Computed values

crystal & system & theory & remark & result \\
\hline
unmodified anatase TiO₂(101) & reaction Ti(CF3COO)4* + 4 H* (on O) → Ti vacancy holding 4 H + Ti(CF3COO)4(g) at a top Ti atom (originally bonded to 5 O), cell area 1.55 nm² & RPBE//r²SCAN+rVV10 & not checked against measurements; a state may be metastable; the last uptake includes an O atom's return to its site & etch product desorption energy 1.10 eV \\
C-type scandium(III) oxide & Hᵢ–Hᵢ, defect charge of 0 & r2SCAN & such values missed their lab check & initial-state O 1s core-level shift ΔEB with respect to the perfect crystal for the atom at 3.7 Å from the defect centre 0.04 eV \\
reaction Mo(N(CH3)2)* + H* → Mo* + HN(CH3)2* on Mo/Si-terminated tetragonal MoSi2(110) & - & r²SCAN+rVV10//rev-vdW-DF2 & the same calculation in rev-vdW-DF2 missed its lab check; the saddle is only one stage's, and another may be higher; DFT didn't follow the whole path & E_act vs. separately adsorbed reactants 0.82 eV \\
reaction Ti(HN(CH3)2)(N(CH3)2)(NH2)(Cp)* → Ti(N(CH3)2)(NH2)(Cp)* + HN(CH3)2* on N/Ti-terminated TiN(100) & - & rev-vdW-DF2 & - & Ti-N bond length in the transition state (breaking bond) 3.16 Å; imaginary frequency of the transition state (magnitude, rigid slab) 50 cm⁻¹; Bader charge on the adsorbate in the transition state (net) -0.28 e; ΔE_ZPE‡ for the forward reaction -0.04 eV \\